First-principles data

Sn3Si6C (Imm2) was studied in PET-OMat-S (machine-learned potential), where its B_0 equals 74 GPa. Within DFT (PBEsol), tetragonal Mg₃Se₂Te (I4̄m2, #119) is found to have a B_0 of 44 GPa. Within hybrid DFT (HSE06), cubic ScAgCuCd (F4̄3m, #216) is found to have a B_0 of 87 GPa. Within DFT (PBEsol), Ti2TaSn (Ama2) is found to have a B_0 of 142 GPa. trigonal TaTiVN₃ (P3, #143) was studied in DFT (PBEsol), where its B_0 equals 288 GPa. Within PET-OMAD-S (machine-learned potential), Pb2SeS (C2/m) is found to have a B_0 of 50 GPa. Within DFT (PBEsol), monoclinic Li₂GeI₄ (C2/m, #12) is found to have a B_0 of 20 GPa. trigonal SrAg₂S₂ (P3̄m1, #164) was studied in DFT (LDA), where its B_0 equals 73 GPa. tetragonal Ti₄TaPd₃ (P4/mmm, #123) was studied in PET-MAD-S 1.6 (machine-learned potential), where its B_0 equals 146 GPa. Within DFT (PBEsol), trigonal Mg₂HgZn₅Se₈ (P3m1, #156) is found to have a B_0 of 57 GPa. Within PET-OMat-S (machine-learned potential), rhombohedral Sc₃C₂ (R3̄c, #167) is found to have a B_0 of 121 GPa. hexagonal Ni₂GaSi (P6₃/mmc, #194) was studied in MACE-MPA-0 (machine-learned potential), where its B_0 equals 152 GPa.